L21 NbRu$_2$Al by mBEEF => DOS within ~0.4 eV of E$_F$ 0.063 states/eV per atom